Calculated properties

Task: estimate the PBEsol result for Hf2Nb2CN3 in Pm, #6 (-0.75% biaxial strain in the (001) plane (hexagonal {0001})).
Answer: cell parameter a 5.434 angstrom, unit cell dimension b 3.126 angstrom and c-axis length 5.503 angstrom

Task: estimate the WC result for a (11-20) slab of rhombohedral Bi in R-3m, #166 (t_film = 9.2 Å) (remark: doubtful).
Answer: N(E) within ~0.2 eV of E_F 0.240 states/eV per atom